With r²SCAN, averaged at 300 K, over all directions, we obtain for Al4CON2 (Pmn21, orthorhombic) an average hole effective mass of 1.38 m_0.